Simulation summary

The neutral N_i defect in WMoSi4 [Cmme, #67] (36-atom cell) was studied in PBEsol, where its largest displacement of a host atom equals 0.220 Å.

Within r2SCAN, the neutral H_i defect in InGa2P3 [P3m1, #156] (24-atom cell) is found to have a largest displacement of a host atom of 0.500 Å.

Within PBE, the neutral Br_i defect in Ag4Br3Cl [Pm-3m, #221] (32-atom cell) is found to have a largest displacement of a host atom of 0.967 Å.

The neutral Si_i defect in CaF2-type NiSi2 (24-atom cell) was studied in PBEsol, where its largest displacement of a host atom equals 0.325 Å.

The neutral v_O defect (site 4 of 4) in PbSi3O8 [C2, #5] (24-atom cell) was studied in PBEsol, where its largest displacement of a host atom equals 0.560 Å.

Within PBE+D3(BJ), the neutral Mo_i defect in Mo3ReS8 [Pmm2, #25] (24-atom cell) (remark: doubtful: the result may have an error that comes from the set-up or the analysis) is found to have a largest displacement of a host atom of 1.031 Å.

The neutral B_i defect in MnB2 [P6/mmm, #191] (24-atom cell) was studied in PBEsol, where its largest displacement of a host atom equals 0.397 Å.

The neutral F_i defect in ceria (CeO2) (24-atom cell) was studied in PBE, where its largest displacement of a host atom equals 0.108 Å.

Within PBEsol, the neutral Cu_i defect in Ba2ZrTiO6 [Cm, #8] (30-atom cell) is found to have a largest displacement of a host atom of 0.485 Å.

Within r2SCAN, the neutral As_i defect in NaMgAs [P4/nmm, #129] (48-atom cell) is found to have a largest displacement of a host atom of 0.595 Å.

The neutral Li_i defect in Sn5GeSi4 [Cm, #8] (30-atom cell) was studied in PBEsol, where its largest displacement of a host atom equals 0.062 Å.

Within PBE, the neutral N_i defect in Cu3Au-type MnNi3 (32-atom cell) is found to have a largest displacement of a host atom of 0.068 Å.

A neutral B interstitial in B20 CoSi [P213] (32-atom cell) was studied in PBEsol, where its largest displacement of a host atom equals 0.301 Å.

The neutral Al_i defect in InYAl2N4 [P3m1, #156] (32-atom cell) was studied in PBE, where its largest displacement of a host atom equals 0.235 Å.

Within PBEsol, the neutral H_i defect in C11b MoSi2 (27-atom cell) is found to have a largest displacement of a host atom of 0.153 Å.

A neutral N interstitial in tetragonal WSi2 [I4/mmm] (under -1.2% of biaxial strain in the (001) plane, 27-atom cell) was studied in PBEsol, where its largest displacement of a host atom equals 0.218 Å.

Within PBE, the neutral v_Si defect (next to 2 C) in Si3C [P-4m2, #115] (32-atom cell) is found to have a largest displacement of a host atom of 0.508 Å.

Within LDA, the neutral Nb_i defect in Ta3NbO10 [Pm, #6] (28-atom cell) is found to have a largest displacement of a host atom of 0.529 Å.

Within PBEsol, the neutral As_i defect in zinc-blende InAs (32-atom cell) is found to have a largest displacement of a host atom of 1.381 Å.

Within r2SCAN, the neutral v_Ni defect (3-fold site) in Ni20B6Sn3 [Fm-3m, #225] (29-atom cell) is found to have a largest displacement of a host atom of 0.388 Å.

Within PBEsol, the neutral Cu_i defect in InGaO3 [R-3, #148] (40-atom cell) is found to have a largest displacement of a host atom of 0.245 Å.

Within LDA, a neutral H interstitial in rock-salt BaTe [Fm-3m] (32-atom cell) is found to have a largest displacement of a host atom of 0.106 Å.

Within PBEsol, the neutral C_i defect in VSiC2 [P3m1, #156] (32-atom cell) is found to have a largest displacement of a host atom of 0.428 Å.

The neutral H_i defect in W3MoS8 [P-6m2, #187] (48-atom cell) was studied in PBE+D3(BJ), where its largest displacement of a host atom equals 0.096 Å.

The neutral Li_i defect in LiCl [Immm, #71] (under +1.6% of biaxial strain in the (110) plane, 32-atom cell) was studied in PBEsol, where its largest displacement of a host atom equals 0.595 Å.

Within r2SCAN, the neutral C_Si defect in Zr2CSi [Pmc2_1, #26] (32-atom cell) is found to have a largest displacement of a host atom of 0.273 Å.

The neutral Cu_i defect in GaAl4P5 [Cm, #8] (30-atom cell) was studied in PBE, where its largest displacement of a host atom equals 0.074 Å.

The neutral O_i defect in Al2B4PN5 [C222, #21] (24-atom cell) was studied in PBEsol, where its largest displacement of a host atom equals 0.700 Å.

Within PBE, the neutral C_i defect in fcc Ir [Fm-3m, #225] (27-atom cell) is found to have a largest displacement of a host atom of 0.111 Å.

The neutral H_i defect in Ge2Si3 [R-3m, #166] (30-atom cell) was studied in PBEsol, where its largest displacement of a host atom equals 0.454 Å.

Within PBEsol, the neutral Li_i defect in Si [P-1, #2] (32-atom cell) is found to have a largest displacement of a host atom of 0.077 Å.

The neutral H_i defect in La2Sb [I4/mmm, #139] (30-atom cell) was studied in PBEsol, where its largest displacement of a host atom equals 0.113 Å.